Compound; Symmetry; Functional; Bare Drude plasma energy [eV]; Minimum unscreened plasma energy over polarizations [eV]; Lowest plasmon energy [eV]; Plasmonic quality factor −ε1/ε2 at 633 nm; Total solar absorptance of an opaque surface [%]; Visible transmittance T_vis at a film thickness of 10 nm [%]
CaMg3Ag2; P63/mmc; r²SCAN; 5.84; 5.36; 8.46; 1.3; 22; 30